| formula | symmetry | case | theory | remark | result |
|---|---|---|---|---|---|
| (0001)-oriented β-Si3N4 with surface concentrations of 6.0 × 10¹⁴ NH2/cm² and 6.0 × 10¹⁴ NH/cm² | - | surface N atom (bonded to 2 Si, and to Hf of the adsorbate; 1.4 Å below the adsorbate-free surface's top heavy atom) beside the adsorbed product of the step Hf-N-H* + TiCl4 → Hf-N-TiCl3* + HCl (earlier: HfCl4 binds at N-H and loses Cl as HCl, then NH3 replaces the grafted group's Cl with NH2, releasing HCl (three times)), adsorbed at an areal density of 0.67/nm² | r²SCAN ΔSCF on r²SCAN+rVV10 geometries | its lab check passed, but had no case like this; the product may have lower forms | binding energy Eb of the nitrogen 1s level with respect to the vacuum level of the surface without adsorbates (calibrated to one measured line) 399.78 eV; N 1s CLS relative to the substrate component -0.64 eV; N 1s initial-state shift vs. the substrate line -0.49 eV; final-state contribution to the N 1s core-level shift relative to the substrate peak -0.15 eV |
| perovskite KTaO3 | - | (110) film at 0% biaxial strain, space group Pm-3m, pseudocubic axes a ≤ b | LDA | the same calculation in PBEsol on the r2SCAN+rVV10 structure missed its lab check | high-frequency dielectric constant along a 5.48; optical dielectric constant along the b axis 5.48; clamped-ion dielectric constant in the c direction 5.48 |
| aqueous-phase Si–N bond cleavage by H2O in the silicon nitride model cluster Si(NH2)3-NH2 | - | associative route in pure H₂O, 4 explicit waters in addition to the reactants | ωB97M-V/C-PCM//B3LYP-D4 | this method missed its lab check; ωB97M-V's Si-N barriers are far below those from measured etch rates | activation free energy at 25 °C (largest rise from the reactants or any earlier minimum) 84.7 kJ/mol; log10(k_Eyring/s⁻¹) per bond at 25 °C in pure water -2.0 |
| *CHCHCC(O)CH2CH2CC → *CCHCC(O)CH2CH2CC + *H over Ir(100) | - | - | optB88-vdW//rev-vdW-DF2 | the same calculation in rev-vdW-DF2 missed its lab check | Ea from the adsorbed reactant 1.25 eV |
| bare TiN(100) | - | N atom (in C4H13N2Si; bonded to 2 C and Si, and to Ti of the surface) of the adsorbed product of the step SiH(NMe2)3 → SiH(NMe2)2* + NMe2*, coverage 0.86 per nm² | PBEsol ΔSCF on r²SCAN+rVV10 geometries | its lab check passed, but had no case like this; the program warned about the relaxation's electronic state; the product may have lower forms; the hole is probably overscreened in this small cell | EB(N 1s) (EF = 0, calibrated to one experimental line) 399.34 eV; N 1s CLS relative to the substrate component 1.90 eV |
| (111) face of bare platinum | - | ordered monolayer of the phosphonic acid C6H7O3P (R-PO(OH)2 → RPO3H* + ½ H2, R = phenyl) | optB88-vdW on rev-vdW-DF2 geometries | not checked against measurements; a small difference, which magnifies errors; at one density or more, includes a rearrangement of the surface | ΔE_rxn per additional molecule for a coverage change from 4.28 to 5.00 nm⁻² (exothermic if negative) -1.9 eV |
| reaction ScCp2Cl* → Sc(cyclo[CCHCHCHCH])CpCl* + H* on Al/Sc-terminated Al3Sc(111) precovered with 15.3 Al per nm² | - | periodic surface cell of 2.03 square nanometres | harmonic transition-state theory on optB88-vdW//rev-vdW-DF2 | the same calculation in rev-vdW-DF2 missed its lab check on clean surfaces' barriers; the surface itself rearranges; the layer rearranges into a higher form than its reference, and a lower one may exist; may be too fast, as any rise to the separated fragments isn't counted | log10 of the forward rate coefficient in s⁻¹ at 200 °C -2.2; log10 of the forward rate coefficient in s⁻¹ at 300 °C 0.4; log10 of the forward rate coefficient in s⁻¹ at 400 °C 2.2 |
| Ru(CH3)F4 + H → RuF4 + CH4 reaction with all species adsorbed on Al/Ru-terminated RuAl(110) | - | - | r²SCAN+rVV10//rev-vdW-DF2 | this method puts whole depositions too far uphill; the energy of spin polarization is rev-vdW-DF2's; the slab's lower magnetic state isn't used | energy change of the surface reaction, each species adsorbed on its own -0.09 eV |
| NbSi2 | P6222, no. 180 | C40 structure, uniaxial tension along [0001], all other stress components relaxed | r2SCAN | past the first instability in r2SCAN | spacing of the Si-Si neighbours stretched most by the load at 17.5% strain in tension 2.895 Å; spacing of the Si-Si neighbours stretched most by the load at 20% strain in tension 2.945 Å; spacing of the Si-Si neighbours stretched most by the load at 22.5% strain in tension 2.994 Å |
| SiH2(NEt2)2 adsorbed on fluorinated bixbyite Y2O3(111), with 3.1 bridging F per nm² | - | adsorbed without dissociation, 0.52/nm² | r²SCAN+rVV10 | - | d_min(N_ads-Y_surf) 2.66 Å; d_min(H_ads-Y_surf) 2.37 Å; d_min(Si_ads-O_surf) 1.73 Å; largest change in Si-N bond length on adsorption 0.128 Å; largest change in Si-H bond length on adsorption 0.083 Å; largest change in C-N bond length on adsorption 0.026 Å |
| alpha-GaN | - | Sc–Ca complex (Sc_Ga–Ca_Ga), charge +1, spin 1, about Cs symmetry, nucleus: N with 4 Ga at 1.93 to 1.96 Å, 2.89 Å from the atom with the most spin, mean of 2 alike | DD-PBE0 on HSE06 geometries | - | isotropic hyperfine parameter A_iso of ¹⁴N 1.68 MHz; axial part b of the ¹⁴N hyperfine interaction (A∥ = a_iso + 2b) 2.03 MHz; CQ(¹⁴N) 0.37 MHz; Voronoi spin population of the atom 0.073 electrons |
| TaN | P-6m2 | (01-12) surface, WC-type structure, 16.3 Å slab, cut between atomic planes 0.42 Å apart, with N outermost on one side and Ta on the other, reconstructed in a cell of 2.94 × 11.69 Å, on the side cut with N outermost, for the Ta atom 0.77 Å below the outermost atom | r2SCAN | r2SCAN probably overstates the clean faces' magnetism | QTAIM atomic charge 2.05 e; shortest Ta-N interatomic distance 1.922 Å; on-site magnetic moment m 0.00 Bohr magnetons |
| shorted capacitor of polar (Pca21) Hf0.5Zr0.5O2 (001) on Ti-ended TiN(111) and under Ta-ended TaN(111) | - | 8 cation planes thick, ordered alloy, rock-salt TiN and rock-salt TaN strained to fit the film, abrupt single-domain model, polarization counted from cubic fluorite, polarized away from the top interface, at the interface that the polarization points away from | r²SCAN+rVV10 | not checked against measurements; an electrode reconstructed; the film became distorted at an interface | interfacial separation (outermost film cations to first electrode plane) 2.78 Å; buckling Δz of the first electrode plane 0.10 Å; net Bader charge on the half of the electrode adjacent to the interface 4.97 e/nm²; Bader atomic charge averaged over the film's outermost O atoms -1.35 e; Δz_max of the film's O beyond its outermost cations 1.56 Å |
| amorphous In-Ga-O with In:Ga = 1:1 | - | In atom (neighbours O at 2.12, 2.15, 2.20 and 2.23 Å; H at 1.85 Å; nearest metal In at 3.30 Å; 1.85 Å from the defect) at an O vacancy holding one H (charge +1; as H on metal; the missing O was bonded to 2 In and 2 Ga; nearest metals Ga at 2.1 Å, In at 2.2 Å, Ga at 2.4 Å, In at 2.9 Å and In at 3.4 Å) | HSE06 ΔSCF on r²SCAN geometries | not checked against measurements; a learned potential made the glass; the structure isn't a minimum in HSE06; without the cell's charged background, about 0.2 eV higher per unit of positive charge | In 3d XPS binding energy shift vs. the mean over In atoms in the defect-free film 0.56 eV |
| Mg at the coincidence interface of Rh(111) with two sheets of graphene | - | one solute per 0.81 nm² of interface, 13:16 surface-cell match, rotation angle 13.9°, graphene under -1.6% and -1.6% in-plane strain | r²SCAN+rVV10 | the same calculation in r2SCAN missed its lab check; an idealized interface, with no sites tried inside the graphene; the host has moments that may be an artifact | solute-induced change in the work of separation per solute atom in the Rice-Wang model, solute on the Rh side after fracture (negative = embrittling) -0.15 eV; W_sep(segregated) − W_sep(clean), solute on the Rh free surface -0.03 J/m^2 |
| aqueous oxidation of the Si-B bond of SiH2(OH)-BH3⁻ (a cluster model of boron-doped silicon) by H2O2 with F⁻ | - | 1 mol dm⁻³ preassociated etchant, 3 further water molecules treated explicitly, oxidation in one elementary step | ωB97M-V/SMD//B3LYP-D4 | this method missed its lab check; continuum solvation is poor at so high a charge | gas-phase electronic component of the free-energy barrier at 25 °C 343.9 kJ/mol; solvation contribution to the Gibbs free energy of activation (implicit solvent, 25 °C) -254.8 kJ/mol; vibrational zero-point term in the activation Gibbs energy at T = 25 °C -3.7 kJ/mol; thermal enthalpy part of the Gibbs energy barrier at 25 °C -0.1 kJ/mol; −TΔS‡ at 25 °C 47.9 kJ/mol |